{"compound": "Ba2Ta2O7", "space_group": "Cmcm", "method": "HSE06 hybrid DFT", "calculated largest gap near EF [eV]": 4.406, "calculated HOMO-LUMO gap [eV]": 4.406}